DFT results

DyMn2Ge2 (100) [I4/mmm, no. 139], 7.8 Å thick film by DFT (PBEsol) -> net moment 1.80 μB/atom
Ba2UNiO6 [Fm-3m] by LDA+U -> net moment 0.20 μB/atom
TiInTlKCl$_{6}$ [R3] by DFT-LDA -> net moment 0.10 μB/atom
RuCs2Cl6(110) [Fm-3m], 3.6 Å thick film by r²SCAN+D3(BJ) -> net moment 0.22 μB/atom
TiTl$_{2}$LiCl$_{6}$, (10-10)-oriented slab, about 12 Å thick (on the ordered crystal's own axes), with I for the outermost Cl by hybrid DFT (HSE06) -> net moment 0.10 μB/atom
Au$_{2}$EuGe$_{2}$ [I4/mmm] by DFT (r2SCAN) -> net moment 1.37 μB/atom
Cu$_{2}$Co$_{5}$ [R-3m], (11-20) face, 3.7 Å film by DFT (r2SCAN) -> net moment 1.39 μB/atom
RhNiCuZn [F-43m], (110) surface, 4.1 Å film by DFT (PBEsol) -> net moment 0.21 μB/atom
FeSnMgF$_{6}$ [C2], (100) face, 5.3 Å film by DFT (r2SCAN) -> net moment 0.44 μB/atom
Ru$_{4}$VHf$_{5}$ [P4/mmm], (110) face, 6.8 Å film by HISS -> net moment 0.27 μB/atom
Ga$_{3}$NiCo$_{2}$ [P-3m1], (10-10) face, 3.5 Å film by DFT (r2SCAN) -> net moment 0.48 μB/atom
Co$_{2}$NbTe$_{3}$ [P2$_{1}$/m], 2D sheet, 1 layer by r²SCAN+rVV10 -> net moment 0.42 μB/atom
Co$_{2}$VMg [P4/mmm], (110) face, 6.1 Å film by DFT (r2SCAN) (remark: doubtful) -> net moment 0.21 μB/atom
Co2TlSe2 [I4/mmm], (101) surface, 3.6 Å film by DFT (r2SCAN) (remark: doubtful) -> net moment 0.95 μB/atom
NiInO$_{3}$ [R3c] by WC -> net moment 0.18 μB/atom
Co$_{3}$Fe$_{2}$, (0001)-oriented slab, about 8 Å thick ({111} on the underlying cubic axes) by PBEsol+SOC -> net moment 2.09 μB/atom
V$_{2}$TaN [C2/m], (001) face, 5.6 Å film by AM05 -> net moment 0.35 μB/atom
VTi$_{2}$HfSe$_{8}$ [P2/m], 2D sheet, 1 layer by HSE06+D3(BJ) -> net moment 0.10 μB/atom
Fe3SnGe, (10-11) film, about 8 Å thick (on the ordered crystal's own axes), with Co for the outermost Fe by DFT (PBEsol) -> net moment 1.06 μB/atom
UPS [P4/nmm], (100) face, 3.7 Å film by PBEsol+D4 -> net moment 0.88 μB/atom
Ni$_{6}$Fe$_{5}$Ge, (001)-oriented slab, about 10 Å thick (on the ordered crystal's own axes) by DFT-LDA -> net moment 1.35 μB/atom
BiCoRbCl$_{6}$ [P312], (11-20) face, 6.7 Å film by DFT-LDA -> net moment 0.33 μB/atom
Ni$_{2}$Pt$_{2}$Co [R3m] by BEEF-vdW -> net moment 0.73 μB/atom
Ni$_{3}$Co$_{5}$B$_{4}$ [Amm2] by optPBE-vdW -> net moment 0.32 μB/atom